Computed values

[PBEsol on HSE06 geometries] baddeleyite-type hafnium oxide, Nb at the Hf position neighboring Ca at the Hf position, charge -2, spin 1/2, about C1 symmetry, nucleus: Nb with 7 O at 1.95 to 2.27 Å, part of the defect and with the most spin: site spin magnetisation (Voronoi-cell integration) = 0.662 electrons